Computed values

AlFeP2S6, isolated sheet / RPBE / largest spin moment on one atom 2.752 μB